Compound & Space group & Functional & Result \\
\hline
Cu$_{2}$Ga$_{3}$Pr & P6/mmm & r²SCAN & density 7.79 g/cm³; energy above competing phases 45 meV/atom; states at Fermi level 0.28 per eV per atom \\
AlMo$_{2}$Tc$_{3}$W & P4/mmm & PBEsol & density 11.29 g/cm³; energy above competing phases 35 meV/atom; states at Fermi level 0.50 per eV per atom \\
NbO$_{2}$Ti & R-3m & r²SCAN & density 6.08 g/cm³; energy above competing phases 55 meV/atom; cohesive energy 6.66 eV/atom; states at Fermi level 0.42 per eV per atom \\
C$_{6}$Cs$_{2}$K$_{4}$Pd$_{3}$ & C2/m & r²SCAN & density 3.51 g/cm³; energy above competing phases 6 meV/atom; cohesive energy 4.24 eV/atom \\